DFT results

At the r2SCAN meta-GGA level, an In atom (bonded to 5 O at 2.04 to 2.20 Å) in a-InGaZnO (In:Ga:Zn = 1:2:1) (melt-quench model no. 8, without defects) (remark: such values missed their lab check, which had only other elements; a learned potential made the glass) shows a quadrupole coupling C_Q of ¹¹⁵In of -291 MHz and a field-gradient asymmetry η of 0.62.